Computed values

According to r2SCAN+rVV10, a monolayer of SiTe isostructural with SnS (uniform polarization reversal at fixed lattice, at the transition state) (remark: not checked against measurements) has a shortest Si-Te distance (Si with 5 neighbors) of 2.61 Å and a longest Si-Te distance (Si with 5 neighbors) of 3.17 Å.